Relaxed structures from a DFT study of Be on Ga's site next to a vacancy of N in GaN (P63mc)

They can include metastable forms and reference structures, such as a clean host or a free molecule. Learned potentials proposed many of the starting structures, and made any amorphous part.

A periodic cell (BeGa77N77, charge +2), relaxed in HSE06:
155
Lattice="11.1469 -2.7582 5.178 -1.5924 -8.2745 10.356 6.3697 -5.5163 -10.356" pbc="T T T"
N 7.961 -6.43 -8.396
Ga 6.406 -7.366 -7.738
N 4.788 -4.593 -5.873
N 6.368 -7.358 -5.806
N 9.541 -7.363 -5.822
N 12.733 -7.367 -5.825
Ga 6.372 -9.195 -5.16
Ga 4.78 -6.423 -5.186
Ga 7.954 -6.429 -5.18
Ga 11.084 -6.431 -5.175
N 6.36 -9.206 -3.209
N 9.554 -9.193 -3.226
N 12.739 -9.197 -3.218
N 15.926 -9.2 -3.222
N 4.778 -6.432 -3.234
N 7.962 -6.441 -3.23
N 11.156 -6.442 -3.229
N 3.19 -3.672 -3.235
N 6.366 -3.681 -3.236
Ga 15.986 -7.322 -2.656
Ga 7.963 -10.112 -2.583
Ga 11.134 -10.118 -2.582
Ga 14.307 -10.121 -2.553
Ga 6.366 -7.359 -2.593
Ga 9.549 -7.359 -2.586
Ga 12.724 -7.376 -2.555
Ga 4.776 -4.597 -2.59
Ga 7.952 -4.604 -2.604
Ga 4.788 -10.134 -2.526
N 6.273 -12.786 -0.577
N 4.804 -10.245 -0.577
N 7.973 -10.106 -0.633
N 11.15 -10.109 -0.633
N 14.336 -10.118 -0.623
N 3.203 -7.397 -0.633
N 6.363 -7.366 -0.639
N 9.559 -7.352 -0.636
N 12.748 -7.36 -0.625
N 4.77 -4.597 -0.637
N 7.948 -4.61 -0.645
N 11.163 -4.605 -0.639
N 3.154 -1.814 -0.632
Ga 9.552 -3.73 -0.066
Ga 14.342 -11.956 0.015
Ga 7.96 -11.941 0.002
Ga 11.135 -11.943 -0.001
Ga 3.245 -9.241 0.021
Ga 6.376 -9.201 0
Ga 9.558 -9.19 0.003
Ga 12.741 -9.201 0.013
Ga 7.956 -6.453 -0.006
Ga 4.777 -6.44 -0.001
Ga 11.152 -6.445 0.003
Ga 14.348 -6.438 -0.009
Ga 3.186 -3.662 -0.001
Ga 6.359 -3.684 -0.01
Ga 1.58 -0.848 0.018
Be 5.188 -11.718 0.169
N 4.811 -11.934 1.814
N 1.6 -6.437 1.947
N 9.552 -3.703 1.945
N 9.553 -14.708 1.953
N 11.15 -11.952 1.956
N 14.351 -11.971 1.972
N 7.971 -11.947 1.956
N 3.191 -9.196 1.963
N 6.378 -9.193 1.953
N 9.56 -9.19 1.956
N 12.75 -9.202 1.959
N 4.779 -6.435 1.952
N 7.963 -6.438 1.953
N 11.153 -6.437 1.956
N 3.184 -3.676 1.952
N 6.369 -3.678 1.951
Ga 6.366 -12.857 2.569
Ga 9.553 -12.867 2.586
Ga 12.744 -12.852 2.572
Ga 4.788 -10.126 2.569
Ga 7.968 -10.109 2.59
Ga 11.15 -10.106 2.583
Ga 14.345 -10.121 2.593
Ga 3.191 -7.353 2.591
Ga 6.365 -7.361 2.582
Ga 9.558 -7.357 2.585
Ga 12.755 -7.361 2.577
Ga 1.599 -4.603 2.594
Ga 4.769 -4.601 2.586
Ga 7.944 -4.609 2.565
Ga 11.167 -4.605 2.573
Ga 3.182 -1.839 2.581
Ga 6.35 -1.848 2.566
N 6.369 -12.868 4.529
N 9.561 -12.872 4.547
N 12.75 -12.859 4.531
N 4.777 -10.121 4.529
N 7.967 -10.11 4.547
N 11.152 -10.095 4.539
N 3.183 -7.354 4.544
N 6.356 -7.364 4.539
N 12.763 -7.371 4.531
N 9.559 -7.346 4.546
N 1.588 -4.6 4.547
N 4.78 -4.594 4.541
N 7.948 -4.596 4.529
N 11.164 -4.6 4.531
N 1.591 -10.11 4.552
Ga 4.777 -11.954 5.168
Ga 7.954 -11.947 5.177
Ga 11.122 -11.901 5.177
Ga 3.192 -9.193 5.177
Ga 6.363 -9.208 5.177
Ga 9.552 -9.192 5.183
Ga 12.769 -9.213 5.176
Ga 7.935 -6.492 5.178
Ga 11.188 -6.491 5.177
Ga 1.597 -6.438 5.192
Ga 4.767 -6.437 5.18
Ga 3.178 -3.684 5.181
Ga 6.351 -3.689 5.201
Ga 12.405 -14.512 5.307
Ga 9.561 -4.072 5.307
N 12.739 -14.708 7.134
N 7.964 -11.954 7.14
N 11.155 -11.956 7.124
N 3.181 -9.192 7.128
N 6.369 -9.195 7.14
N 9.555 -9.194 7.141
N 1.578 -6.438 7.146
N 4.772 -6.434 7.131
N 7.962 -6.428 7.124
N 11.152 -6.432 7.123
Ga 9.562 -12.874 7.761
Ga 12.752 -12.837 7.798
Ga 1.591 -10.108 7.768
Ga 4.765 -10.119 7.752
Ga 7.961 -10.114 7.767
Ga 11.159 -10.11 7.758
Ga 3.177 -7.355 7.766
Ga -0.01 -7.338 7.829
Ga 6.362 -7.35 7.761
Ga 9.558 -7.348 7.759
N 4.755 -10.118 9.712
N 11.161 -10.118 9.708
N 3.175 -7.352 9.721
N 6.369 -7.339 9.718
N 9.559 -7.342 9.708
N 7.96 -10.115 9.766
Ga 6.322 -9.171 10.291
Ga 9.601 -9.169 10.298
Ga 11.151 -11.944 10.371
Ga 3.165 -9.188 10.351
N 11.141 -11.93 12.328
N 6.348 -9.186 12.301
N 9.57 -9.187 12.284
Ga 7.966 -10.113 12.451

A periodic cell (BeGa77N77), relaxed in HSE06:
155
Lattice="11.1469 -2.7582 5.178 -1.5924 -8.2745 10.356 6.3697 -5.5163 -10.356" pbc="T T T"
N 7.939 -6.39 -8.404
Ga 6.372 -7.349 -7.77
N 6.374 -7.356 -5.815
N 9.562 -7.348 -5.815
N 12.775 -7.345 -5.809
N 4.788 -4.591 -5.797
Ga 6.368 -9.198 -5.182
Ga 4.782 -6.438 -5.173
Ga 7.965 -6.439 -5.173
Ga 11.167 -6.435 -5.182
N 6.364 -9.199 -3.228
N 9.556 -9.193 -3.229
N 12.748 -9.189 -3.228
N 15.95 -9.148 -3.228
N 4.778 -6.437 -3.219
N 7.964 -6.44 -3.219
N 11.167 -6.438 -3.226
N 3.183 -3.675 -3.219
N 6.369 -3.677 -3.199
Ga 4.772 -10.125 -2.594
Ga 7.961 -10.113 -2.594
Ga 11.152 -10.109 -2.592
Ga 14.349 -10.09 -2.596
Ga 6.369 -7.364 -2.582
Ga 9.565 -7.356 -2.591
Ga 12.77 -7.353 -2.595
Ga 16.005 -7.311 -2.574
Ga 4.772 -4.599 -2.578
Ga 7.964 -4.602 -2.579
N 6.248 -12.803 -0.632
N 4.775 -10.253 -0.632
N 7.959 -10.114 -0.642
N 11.146 -10.111 -0.638
N 14.338 -10.108 -0.641
N 3.195 -7.393 -0.631
N 6.357 -7.39 -0.628
N 9.554 -7.358 -0.637
N 12.747 -7.353 -0.64
N 4.767 -4.599 -0.626
N 7.955 -4.609 -0.628
N 11.145 -4.598 -0.637
N 3.157 -1.814 -0.627
Be 4.775 -11.954 -0.464
Ga 7.885 -11.95 -0.014
Ga 11.123 -11.951 -0.004
Ga 14.327 -11.951 -0.006
Ga 3.219 -9.26 -0.016
Ga 6.331 -9.259 -0.014
Ga 9.546 -9.199 -0.004
Ga 12.741 -9.195 -0.003
Ga 7.95 -6.456 0.001
Ga 4.773 -6.448 0
Ga 11.148 -6.439 -0.004
Ga 14.333 -6.432 0.005
Ga 3.173 -3.663 0.001
Ga 6.363 -3.679 0.003
Ga 9.549 -3.682 -0.001
Ga 1.553 -0.857 -0.012
N 11.125 -11.955 1.95
N 14.326 -11.957 1.948
N 3.212 -9.238 1.949
N 9.548 -14.707 1.956
N 7.905 -11.954 1.95
N 6.341 -9.237 1.951
N 9.545 -9.2 1.951
N 12.739 -9.199 1.953
N 1.603 -6.449 1.951
N 4.775 -6.44 1.954
N 7.951 -6.449 1.956
N 11.145 -6.44 1.951
N 3.178 -3.664 1.956
N 6.366 -3.677 1.956
N 9.551 -3.68 1.952
Ga 9.524 -12.869 2.584
Ga 12.728 -12.872 2.583
Ga 6.289 -12.827 2.605
Ga 4.776 -10.202 2.605
Ga 7.953 -10.117 2.586
Ga 11.142 -10.116 2.586
Ga 14.332 -10.122 2.593
Ga 3.196 -7.379 2.584
Ga 6.356 -7.377 2.585
Ga 9.551 -7.359 2.587
Ga 12.738 -7.359 2.59
Ga 1.595 -4.602 2.585
Ga 4.772 -4.595 2.587
Ga 7.96 -4.6 2.59
Ga 11.145 -4.599 2.587
Ga 3.171 -1.818 2.586
Ga 6.37 -1.836 2.592
N 14.45 -15.562 4.545
N 9.55 -12.869 4.538
N 12.739 -12.873 4.534
N 1.593 -10.113 4.54
N 7.963 -10.113 4.541
N 11.149 -10.116 4.539
N 3.188 -7.36 4.538
N 6.376 -7.351 4.54
N 9.557 -7.354 4.54
N 12.742 -7.365 4.544
N 1.595 -4.598 4.539
N 4.785 -4.593 4.541
N 7.988 -4.571 4.546
N 11.148 -4.598 4.537
N 6.361 -12.867 4.558
N 4.779 -10.121 4.558
Ga 12.813 -14.71 5.162
Ga 4.779 -11.951 5.215
Ga 7.963 -11.951 5.18
Ga 11.152 -11.958 5.17
Ga 3.182 -9.195 5.183
Ga 6.375 -9.189 5.18
Ga 9.558 -9.193 5.174
Ga 12.751 -9.212 5.174
Ga 1.592 -6.439 5.172
Ga 4.779 -6.434 5.176
Ga 7.972 -6.418 5.172
Ga 11.151 -6.433 5.174
Ga 3.188 -3.675 5.173
Ga 6.383 -3.67 5.173
Ga 9.593 -3.617 5.163
N 12.795 -14.713 7.127
N 7.963 -11.956 7.133
N 11.154 -11.959 7.126
N 3.182 -9.193 7.136
N 6.369 -9.188 7.133
N 9.556 -9.194 7.128
N 1.587 -6.437 7.126
N 4.774 -6.434 7.131
N 7.968 -6.418 7.128
N 11.151 -6.431 7.129
Ga 9.56 -12.873 7.765
Ga 12.747 -12.876 7.763
Ga 1.585 -10.108 7.775
Ga 4.775 -10.106 7.776
Ga 7.961 -10.113 7.763
Ga 11.151 -10.117 7.759
Ga -0.011 -7.35 7.763
Ga 3.177 -7.351 7.771
Ga 9.556 -7.351 7.76
Ga 6.372 -7.345 7.765
N 4.766 -10.109 9.727
N 7.954 -10.117 9.714
N 11.148 -10.115 9.71
N 6.357 -7.351 9.719
N 9.55 -7.353 9.711
N 3.145 -7.346 9.726
Ga 9.551 -9.196 10.338
Ga 11.145 -11.951 10.354
Ga 3.169 -9.186 10.358
Ga 6.365 -9.192 10.354
N 11.143 -11.95 12.307
N 6.368 -9.195 12.307
N 9.55 -9.197 12.279
Ga 7.965 -10.111 12.941

A periodic cell (BeGa77N77, charge +2), relaxed in DD-r2SCAN (18.4% exact exchange):
155
Lattice="11.0986 -2.7462 5.1569 -1.5855 -8.2385 10.3138 6.342 -5.4924 -10.3138" pbc="T T T"
N 7.925 -6.401 -8.362
Ga 6.376 -7.333 -7.706
N 6.339 -7.325 -5.783
N 9.499 -7.33 -5.798
N 12.677 -7.334 -5.802
N 4.766 -4.572 -5.847
Ga 4.758 -6.395 -5.164
Ga 7.919 -6.4 -5.159
Ga 11.035 -6.402 -5.154
Ga 6.343 -9.154 -5.139
N 6.331 -9.164 -3.197
N 9.511 -9.152 -3.213
N 12.683 -9.156 -3.205
N 15.855 -9.158 -3.209
N 4.756 -6.403 -3.221
N 7.926 -6.412 -3.217
N 11.106 -6.413 -3.216
N 3.175 -3.655 -3.221
N 6.337 -3.664 -3.222
Ga 7.927 -10.067 -2.572
Ga 11.084 -10.073 -2.571
Ga 6.337 -7.326 -2.582
Ga 9.507 -7.326 -2.576
Ga 15.914 -7.29 -2.643
Ga 4.754 -4.576 -2.579
Ga 7.916 -4.583 -2.592
Ga 4.765 -10.088 -2.517
Ga 14.243 -10.075 -2.543
Ga 12.667 -7.343 -2.545
N 6.247 -12.732 -0.576
N 4.78 -10.196 -0.576
N 7.937 -10.062 -0.631
N 11.1 -10.064 -0.63
N 14.272 -10.072 -0.621
N 3.187 -7.362 -0.631
N 6.334 -7.333 -0.637
N 9.516 -7.319 -0.633
N 12.692 -7.327 -0.623
N 4.748 -4.576 -0.635
N 7.912 -4.589 -0.642
N 11.113 -4.584 -0.636
N 3.14 -1.806 -0.63
Ga 9.509 -3.712 -0.064
Ga 7.924 -11.889 0.002
Ga 11.085 -11.89 0
Ga 14.278 -11.903 0.015
Ga 3.229 -9.198 0.02
Ga 6.346 -9.16 0
Ga 12.684 -9.16 0.013
Ga 9.515 -9.15 0.003
Ga 4.754 -6.411 -0.001
Ga 7.92 -6.424 -0.005
Ga 11.102 -6.416 0.003
Ga 14.284 -6.409 -0.008
Ga 6.33 -3.667 -0.009
Ga 3.17 -3.646 0
Ga 1.573 -0.845 0.017
Be 5.159 -11.669 0.166
N 4.788 -11.882 1.811
N 9.51 -14.643 1.945
N 7.935 -11.894 1.948
N 11.1 -11.899 1.948
N 6.348 -9.152 1.945
N 9.517 -9.149 1.948
N 1.591 -6.407 1.939
N 4.757 -6.406 1.944
N 7.927 -6.41 1.945
N 11.103 -6.408 1.948
N 3.169 -3.659 1.944
N 6.34 -3.661 1.943
N 9.51 -3.686 1.938
N 14.287 -11.917 1.963
N 3.175 -9.155 1.954
N 12.693 -9.161 1.951
Ga 6.336 -12.801 2.56
Ga 9.51 -12.81 2.576
Ga 12.687 -12.795 2.562
Ga 4.765 -10.081 2.56
Ga 7.932 -10.064 2.58
Ga 11.1 -10.061 2.573
Ga 14.281 -10.075 2.582
Ga 3.175 -7.32 2.581
Ga 6.336 -7.329 2.572
Ga 9.515 -7.324 2.575
Ga 12.698 -7.328 2.567
Ga 1.591 -4.582 2.584
Ga 4.747 -4.58 2.575
Ga 7.908 -4.589 2.556
Ga 11.118 -4.584 2.563
Ga 3.166 -1.83 2.571
Ga 6.321 -1.839 2.557
N 6.341 -12.811 4.511
N 9.518 -12.815 4.528
N 12.693 -12.802 4.513
N 1.583 -10.066 4.533
N 4.755 -10.075 4.51
N 7.931 -10.065 4.528
N 11.102 -10.05 4.52
N 3.168 -7.321 4.525
N 6.327 -7.331 4.52
N 9.516 -7.312 4.527
N 12.706 -7.338 4.513
N 1.58 -4.579 4.528
N 4.758 -4.573 4.522
N 7.913 -4.574 4.511
N 11.114 -4.578 4.512
Ga 4.755 -11.901 5.148
Ga 7.919 -11.894 5.156
Ga 11.073 -11.848 5.157
Ga 3.177 -9.152 5.156
Ga 6.334 -9.166 5.156
Ga 9.509 -9.15 5.162
Ga 12.711 -9.171 5.155
Ga 7.899 -6.462 5.157
Ga 11.138 -6.461 5.156
Ga 1.588 -6.409 5.17
Ga 4.745 -6.408 5.159
Ga 3.162 -3.667 5.16
Ga 6.321 -3.672 5.179
Ga 12.355 -14.451 5.284
Ga 9.518 -4.047 5.284
N 12.682 -14.643 7.105
N 7.928 -11.901 7.111
N 11.105 -11.903 7.095
N 3.166 -9.151 7.099
N 6.34 -9.154 7.111
N 9.512 -9.153 7.112
N 1.57 -6.409 7.116
N 4.75 -6.405 7.102
N 7.926 -6.398 7.095
N 11.102 -6.403 7.094
Ga 9.519 -12.817 7.73
Ga 1.583 -10.063 7.736
Ga 4.744 -10.073 7.722
Ga 7.925 -10.069 7.737
Ga 11.109 -10.065 7.727
Ga 3.162 -7.322 7.735
Ga 6.333 -7.317 7.73
Ga 9.515 -7.315 7.728
Ga 12.696 -12.78 7.766
Ga -0.01 -7.306 7.796
N 4.734 -10.073 9.673
N 7.924 -10.07 9.726
N 11.111 -10.073 9.669
N 3.16 -7.32 9.681
N 6.34 -7.306 9.679
N 9.516 -7.309 9.669
Ga 11.102 -11.891 10.329
Ga 3.15 -9.147 10.309
Ga 6.294 -9.131 10.251
Ga 9.557 -9.129 10.257
N 9.528 -9.146 12.235
N 11.092 -11.878 12.277
N 6.32 -9.145 12.252
Ga 7.93 -10.068 12.408

A periodic cell (BeGa77N77), relaxed in DD-r2SCAN (18.4% exact exchange):
155
Lattice="11.0986 -2.7462 5.1569 -1.5855 -8.2385 10.3138 6.342 -5.4924 -10.3138" pbc="T T T"
N 7.904 -6.361 -8.369
Ga 6.344 -7.318 -7.738
N 6.346 -7.324 -5.791
N 9.52 -7.316 -5.791
N 12.719 -7.312 -5.785
N 4.768 -4.57 -5.774
Ga 6.34 -9.157 -5.16
Ga 4.762 -6.409 -5.152
Ga 7.931 -6.41 -5.152
Ga 11.119 -6.406 -5.16
N 6.337 -9.158 -3.215
N 9.515 -9.153 -3.216
N 12.693 -9.149 -3.214
N 15.882 -9.106 -3.214
N 4.757 -6.409 -3.206
N 7.93 -6.411 -3.206
N 11.119 -6.409 -3.213
N 3.17 -3.659 -3.206
N 6.342 -3.66 -3.185
Ga 4.751 -10.079 -2.583
Ga 7.927 -10.069 -2.582
Ga 11.104 -10.064 -2.581
Ga 14.287 -10.044 -2.584
Ga 6.342 -7.331 -2.571
Ga 9.524 -7.323 -2.579
Ga 12.715 -7.321 -2.584
Ga 15.94 -7.276 -2.563
Ga 4.752 -4.579 -2.566
Ga 7.93 -4.582 -2.567
N 6.225 -12.749 -0.63
N 4.755 -10.203 -0.63
N 7.924 -10.069 -0.639
N 11.098 -10.066 -0.635
N 14.276 -10.064 -0.638
N 3.181 -7.359 -0.628
N 6.33 -7.357 -0.625
N 9.513 -7.325 -0.634
N 12.692 -7.321 -0.637
N 4.746 -4.578 -0.623
N 7.92 -4.588 -0.624
N 11.097 -4.577 -0.635
N 3.144 -1.806 -0.624
Be 4.755 -11.902 -0.461
Ga 7.852 -11.898 -0.013
Ga 11.075 -11.899 -0.004
Ga 14.265 -11.898 -0.006
Ga 3.204 -9.218 -0.014
Ga 6.304 -9.217 -0.013
Ga 9.505 -9.158 -0.004
Ga 12.686 -9.154 -0.002
Ga 4.753 -6.42 0.001
Ga 7.916 -6.427 0.002
Ga 11.1 -6.41 -0.003
Ga 14.271 -6.404 0.005
Ga 6.336 -3.662 0.004
Ga 9.508 -3.666 0
Ga 3.159 -3.647 0.002
Ga 1.548 -0.854 -0.011
N 9.506 -14.643 1.948
N 7.87 -11.902 1.943
N 11.076 -11.902 1.942
N 14.264 -11.904 1.94
N 3.199 -9.199 1.942
N 6.313 -9.198 1.944
N 9.504 -9.159 1.943
N 12.684 -9.158 1.945
N 1.597 -6.421 1.943
N 4.754 -6.412 1.947
N 7.916 -6.421 1.949
N 11.097 -6.412 1.943
N 6.339 -3.661 1.949
N 9.509 -3.664 1.944
N 3.164 -3.647 1.948
Ga 6.258 -12.769 2.594
Ga 9.482 -12.813 2.574
Ga 12.672 -12.815 2.573
Ga 4.756 -10.162 2.594
Ga 7.919 -10.073 2.576
Ga 11.094 -10.071 2.576
Ga 14.27 -10.078 2.583
Ga 3.183 -7.348 2.574
Ga 6.329 -7.345 2.576
Ga 9.51 -7.326 2.577
Ga 12.683 -7.326 2.58
Ga 1.588 -4.582 2.575
Ga 4.752 -4.575 2.577
Ga 7.925 -4.58 2.581
Ga 11.097 -4.579 2.577
Ga 3.157 -1.809 2.577
Ga 6.342 -1.827 2.582
N 14.384 -15.497 4.527
N 6.332 -12.81 4.539
N 9.509 -12.812 4.519
N 12.684 -12.817 4.516
N 1.586 -10.068 4.522
N 4.759 -10.078 4.539
N 7.928 -10.068 4.522
N 11.1 -10.071 4.521
N 3.175 -7.328 4.52
N 6.348 -7.319 4.522
N 9.516 -7.321 4.522
N 12.686 -7.333 4.526
N 1.588 -4.578 4.521
N 4.764 -4.572 4.523
N 7.953 -4.551 4.528
N 11.1 -4.578 4.519
Ga 12.756 -14.645 5.143
Ga 11.104 -11.905 5.15
Ga 9.55 -3.602 5.143
Ga 4.758 -11.899 5.196
Ga 7.928 -11.899 5.159
Ga 3.169 -9.154 5.162
Ga 9.516 -9.153 5.153
Ga 12.695 -9.171 5.154
Ga 6.347 -9.149 5.159
Ga 1.586 -6.41 5.152
Ga 4.758 -6.406 5.155
Ga 7.937 -6.39 5.152
Ga 11.102 -6.404 5.153
Ga 3.174 -3.658 5.153
Ga 6.355 -3.653 5.153
N 12.741 -14.649 7.099
N 7.928 -11.903 7.104
N 11.106 -11.906 7.097
N 3.168 -9.152 7.107
N 9.515 -9.154 7.099
N 6.342 -9.148 7.104
N 1.581 -6.408 7.097
N 4.754 -6.405 7.102
N 7.934 -6.389 7.099
N 11.102 -6.403 7.1
Ga 9.518 -12.816 7.734
Ga 12.691 -12.82 7.732
Ga 1.579 -10.064 7.744
Ga 4.755 -10.062 7.745
Ga 7.927 -10.069 7.732
Ga 11.103 -10.073 7.729
Ga -0.01 -7.318 7.732
Ga 3.164 -7.319 7.74
Ga 6.345 -7.312 7.734
Ga 9.514 -7.319 7.729
N 4.746 -10.065 9.688
N 7.92 -10.073 9.675
N 11.099 -10.071 9.671
N 3.133 -7.313 9.687
N 6.33 -7.318 9.679
N 9.509 -7.321 9.672
Ga 11.097 -11.899 10.312
Ga 6.337 -9.152 10.313
Ga 9.51 -9.155 10.297
Ga 3.156 -9.146 10.317
N 9.509 -9.156 12.23
N 11.095 -11.898 12.257
N 6.34 -9.155 12.257
Ga 7.93 -10.068 12.889

A periodic cell (BeGa77N77, charge +2), relaxed in r2SCAN:
155
Lattice="11.1433 -2.7573 5.1844 -1.5919 -8.2718 10.3687 6.3676 -5.5145 -10.3687" pbc="T T T"
N 7.958 -6.427 -8.408
Ga 6.402 -7.363 -7.748
N 4.785 -4.59 -5.881
N 6.365 -7.355 -5.815
N 9.539 -7.359 -5.829
N 12.728 -7.365 -5.834
Ga 6.368 -9.191 -5.165
Ga 4.777 -6.42 -5.192
Ga 7.951 -6.426 -5.185
Ga 11.082 -6.427 -5.179
N 6.356 -9.201 -3.215
N 9.55 -9.189 -3.231
N 12.733 -9.193 -3.223
N 15.92 -9.196 -3.226
N 4.775 -6.429 -3.24
N 7.958 -6.437 -3.235
N 11.15 -6.438 -3.233
N 3.188 -3.671 -3.24
N 6.362 -3.679 -3.24
Ga 15.98 -7.318 -2.659
Ga 7.959 -10.108 -2.585
Ga 11.129 -10.114 -2.584
Ga 14.301 -10.116 -2.557
Ga 6.363 -7.355 -2.596
Ga 9.545 -7.355 -2.588
Ga 12.718 -7.373 -2.559
Ga 4.773 -4.595 -2.593
Ga 7.949 -4.601 -2.605
Ga 4.784 -10.127 -2.528
N 6.268 -12.782 -0.579
N 4.799 -10.24 -0.579
N 7.968 -10.102 -0.635
N 11.145 -10.105 -0.634
N 14.33 -10.113 -0.626
N 3.2 -7.391 -0.635
N 6.359 -7.362 -0.641
N 12.742 -7.356 -0.628
N 9.555 -7.349 -0.637
N 4.767 -4.594 -0.639
N 7.944 -4.607 -0.646
N 11.158 -4.602 -0.64
N 3.153 -1.814 -0.635
Ga 9.547 -3.723 -0.063
Ga 14.336 -11.951 0.017
Ga 7.955 -11.937 0.003
Ga 11.13 -11.939 0
Ga 3.243 -9.235 0.021
Ga 6.371 -9.197 0.001
Ga 9.553 -9.187 0.004
Ga 12.735 -9.197 0.013
Ga 4.773 -6.436 0
Ga 7.952 -6.45 -0.004
Ga 11.147 -6.441 0.004
Ga 14.342 -6.435 -0.009
Ga 3.183 -3.66 0.001
Ga 6.356 -3.682 -0.009
Ga 1.58 -0.848 0.018
Be 5.177 -11.717 0.166
N 4.808 -11.93 1.815
N 1.597 -6.433 1.949
N 9.548 -3.701 1.948
N 9.549 -14.702 1.954
N 14.344 -11.964 1.973
N 7.966 -11.943 1.957
N 11.145 -11.947 1.957
N 3.188 -9.191 1.964
N 6.374 -9.188 1.954
N 9.556 -9.187 1.957
N 12.744 -9.198 1.96
N 4.776 -6.432 1.954
N 7.959 -6.436 1.954
N 11.148 -6.434 1.957
N 3.181 -3.674 1.954
N 6.365 -3.676 1.952
Ga 6.361 -12.852 2.574
Ga 9.548 -12.862 2.591
Ga 12.739 -12.846 2.577
Ga 4.784 -10.122 2.574
Ga 7.964 -10.105 2.594
Ga 11.145 -10.102 2.588
Ga 14.339 -10.115 2.597
Ga 6.362 -7.358 2.586
Ga 9.554 -7.354 2.589
Ga 12.749 -7.357 2.582
Ga 3.188 -7.35 2.596
Ga 1.597 -4.6 2.599
Ga 4.766 -4.599 2.59
Ga 7.939 -4.607 2.57
Ga 11.163 -4.603 2.577
Ga 3.18 -1.838 2.586
Ga 6.346 -1.847 2.571
N 6.366 -12.862 4.534
N 12.746 -12.854 4.535
N 4.775 -10.116 4.533
N 11.148 -10.092 4.543
N 3.181 -7.351 4.549
N 6.354 -7.359 4.543
N 12.756 -7.366 4.536
N 9.555 -7.343 4.549
N 4.777 -4.592 4.546
N 7.944 -4.592 4.533
N 11.16 -4.596 4.535
N 9.556 -12.866 4.551
N 1.589 -10.106 4.556
N 7.963 -10.105 4.551
N 1.587 -4.598 4.551
Ga 4.774 -11.949 5.176
Ga 7.95 -11.942 5.184
Ga 11.118 -11.899 5.186
Ga 3.19 -9.189 5.184
Ga 6.36 -9.203 5.184
Ga 9.548 -9.189 5.19
Ga 12.762 -9.208 5.184
Ga 7.933 -6.487 5.187
Ga 11.181 -6.486 5.186
Ga 1.594 -6.435 5.199
Ga 4.765 -6.434 5.188
Ga 3.176 -3.682 5.189
Ga 6.347 -3.687 5.208
Ga 12.414 -14.515 5.309
Ga 9.556 -4.052 5.309
N 12.733 -14.702 7.142
N 7.96 -11.95 7.146
N 11.149 -11.95 7.133
N 3.179 -9.188 7.135
N 6.366 -9.191 7.146
N 9.55 -9.189 7.147
N 4.769 -6.431 7.139
N 7.958 -6.425 7.133
N 11.147 -6.43 7.132
N 1.576 -6.435 7.153
Ga 9.557 -12.869 7.773
Ga 12.746 -12.831 7.807
Ga 1.59 -10.104 7.778
Ga 4.763 -10.114 7.763
Ga 7.957 -10.11 7.776
Ga 11.153 -10.105 7.77
Ga 3.175 -7.352 7.777
Ga -0.01 -7.336 7.84
Ga 6.359 -7.347 7.773
Ga 9.553 -7.345 7.772
N 4.754 -10.114 9.723
N 11.155 -10.114 9.721
N 3.172 -7.349 9.731
N 6.365 -7.336 9.73
N 9.554 -7.339 9.721
N 7.956 -10.11 9.77
Ga 6.323 -9.17 10.307
Ga 9.592 -9.168 10.315
Ga 11.147 -11.939 10.385
Ga 3.163 -9.184 10.365
N 11.137 -11.926 12.342
N 6.345 -9.182 12.318
N 9.566 -9.183 12.302
Ga 7.962 -10.108 12.496
